Computed values

CuScO2 [Pna21, orthorhombic]; r2SCAN; formation energy from the elements: -2.38 eV per atom
W3Mn [Fm-3m, cubic]; revTPSS; formation energy from the elements: 0.12 eV per atom
Ru2Al3 [P-3m1]; r2SCAN-L; formation energy from the elements: -0.48 eV per atom
CaRhNiPb2 [I-4m2]; SevenNet-l3i5 (machine-learned potential) (remark: doubtful: it relaxed to a cell whose proportions differ from the given one's by over 8%); formation energy from the elements: -0.13 eV per atom
Ba2Rh2Zn [Immm]; WC (remark: doubtful: it includes the strain energy of another functional's geometry); formation energy from the elements: -0.26 eV per atom
La2PdSi3 [Pmm2, orthorhombic]; optB88-vdW (remark: doubtful: it includes the strain energy of another functional's geometry); formation energy from the elements: -0.81 eV per atom
BaSrTiNbO6 [F-43m, cubic]; SCAN; formation energy from the elements: -3.31 eV per atom
YPt3Ga4 [P4/mmm, tetragonal]; PBEsol; formation energy from the elements: -0.78 eV per atom
Li3Tl2Br5 [C2/m, monoclinic]; HSE06; formation energy from the elements: -1.41 eV per atom
Li3YSb2 [P-3m1, trigonal]; PET-OMAD-S (machine-learned potential); formation energy from the elements: -0.86 eV per atom
Ga2TeSe [R3m]; SevenNet-l3i5+D3(BJ) (machine-learned potential); formation energy from the elements: -0.41 eV per atom
TaRuNiCu [Pmmm, orthorhombic]; LDA; formation energy from the elements: -0.22 eV per atom
SrLaAg2Bi2 [P-3m1, trigonal]; HSE06; formation energy from the elements: -0.71 eV per atom
VMoSi2 [Pmm2, orthorhombic]; HSE06 (remark: doubtful: it includes the strain energy of another functional's geometry); formation energy from the elements: -0.29 eV per atom
WRh2Cu [Pmmm, orthorhombic]; SOGGA11; formation energy from the elements: -0.16 eV per atom
Be2SnSiP4 [I-4, tetragonal]; PBEsol; formation energy from the elements: -0.30 eV per atom